Computed values

We ran spin-polarized r2SCAN+rVV10 on geometries relaxed without spin on a shorted capacitor of polar (Pca21) ZrO2 (001) between Ti-ended TiN(111) electrodes (8 cation planes thick, rock-salt TiN strained to fit the film, abrupt single-domain model, polarization counted from cubic fluorite, with 1/2 H added for each outermost cation at its top interface, at the top electrode) (remark: the same calculation in r2SCAN+rVV10 missed its lab check; a band edge is near the Fermi level in r2SCAN+rVV10, so carriers may spill into the film; electrons in the film probably pin an interface's barrier; includes any change in the interface's bonding) and found that its change in electron Schottky barrier height on polarization reversal (P away from minus toward the electrode) is 0.05 eV. When a shorted capacitor of wurtzite Al0.67Sc0.33N (0001) between W(110) electrodes (8 cation planes thick, ordered alloy with zigzag chains of the rarer cation, bcc W strained to fit the film, abrupt single-domain model, with 1/3 N added for each outermost cation at its top interface, at the bottom electrode) is calculated with PBEsol on r2SCAN+rVV10 geometries (remark: the same calculation in r2SCAN+rVV10 missed its lab check; includes any change in the interface's bonding), the change in electron Schottky barrier height on polarization reversal (P away from minus toward the electrode) is -0.48 eV. We ran LDA on r2SCAN+rVV10 geometries on a polar Pca2_1 Hf0.5Zr0.5O2(001) slab between the C faces of two TiC(111) electrodes shorted together (8 cation planes thick, ordered alloy, rock-salt TiC strained to fit the film, single domain, polarization counted from cubic fluorite) (remark: the same calculation in r2SCAN+rVV10 missed its lab check; an electrode reconstructed; an interface reacted; includes any change in the interface's bonding) and found that its change in electron Schottky barrier height on polarization reversal (P away from minus toward the electrode) is -0.47 eV. When a polar Pca2_1 Hf0.5Zr0.5O2(001) slab between the Ta faces of two TaN(111) electrodes shorted together (cation-ordered monodomain film of 10 cation layers, rocksalt TaN electrodes strained to the film lattice, sharp interfaces, P relative to cubic fluorite) is calculated with r2SCAN+rVV10 (remark: this method missed its lab check; an electrode reconstructed; includes any change in the interface's bonding), the change in electron Schottky barrier height on polarization reversal (P away from minus toward the electrode) is -0.79 eV and the eff. screening length is -0.057 Å.